Simulation summary

rhombohedral Al$_4$As$_7$Ga$_3$ (space group R3m) was studied in GGA-PBEsol, where its electron effective mass equals 0.07 m_e.

orthorhombic Al$_2$B$_2$GaN$_5$ (space group Imm2) (pressure: 8 GPa) was studied in GGA-PBEsol (remark: without LO-TO splitting), where its highest zone-center phonon equals 1014 cm-1.

Within r²SCAN, Sc5AlN6 (space group Pmmm) is found to have a hole mass (harmonic mean over directions) of 0.366 m_e.

Ga3AlSb4 (space group Amm2) (+2.4% uniaxial strain along [001]) was studied in LDA (remark: without LO-TO splitting), where its highest zone-center phonon equals 327 cm-1.

InGa3P3As (space group R3m) was studied in HSE06, where its lowest optical phonon at the zone centre (negative if imaginary) equals 48.15 cm⁻¹.

Within HSE06, tetragonal Au$_2$LuRh (space group P4/mmm) is found to have a lowest optical phonon at the zone centre (negative if imaginary) of 95.37 cm⁻¹.

rhombohedral Br$_6$CsIn$_2$Y (space group R3) was studied in LDA (remark: doubtful: it relaxed to a cell whose proportions differ from the given one's by over 8%), where its computed band gap equals 2.71 eV.

Within r²SCAN, monoclinic Br$_4$CsInRb$_2$ (space group P2/m) (remark: doubtful) is found to have a hole mass (harmonic mean over directions) of 2.393 m_e.

rhombohedral zirconium monophosphide (space group R3m) was studied in r²SCAN, where its lattice constant a equals 3.678 Å, its lattice constant c equals 19.16 Å, its density equals 5.422 g/cm³ and its mean distance to the nearest neighbour equals 2.621 Å. Measurements on ZrP (phase not stated) find a density of 5.498 g/cm³ (X-ray).

Within HSE06, tetragonal CdLi$_2$Se$_4$Si (space group I-4) (-2.4% [100] uniaxial strain, lateral dimensions fixed) is found to have a computed smallest direct gap of 3.510 eV, an energy relative to the unstrained cell of 2.253 meV/atom and a uniaxial stress, positive in tension of -1.249 GPa.

orthorhombic Cu$_2$Si (space group Cmcm) was studied in GGA-PBEsol, where its bulk modulus equals 158 GPa.

Within BEEF-vdW, cubic CHfZr$_3$ (space group Pm-3m) (in the unit cell of HfZr$_3$O) is found to have a density of states within about 0.2 eV of the Fermi level of 1.103 states/eV per atom.

Within r²SCAN, Ag2CdGeS4 (space group I-42m) (+2% uniaxial strain along [100], other dimensions held) is found to have an energy relative to the unstrained cell of 2.116 meV/atom and a uniaxial stress, positive in tension of 1.462 GPa.

orthorhombic SeSr$_4$Te$_3$ (space group Cmmm) was studied in SevenNet-l3i5 (machine-learned potential), where its volume equals 36.3 Å³/atom.

Within r²SCAN0, AgGaSe2O8 (space group C2/m) is found to have a computed band gap of 4.29 eV.

Zr3InB (space group Pm-3m) was studied in r²SCAN (remark: doubtful: two programs disagree under PBEsol), where its electron-phonon coupling constant λ equals 0.532.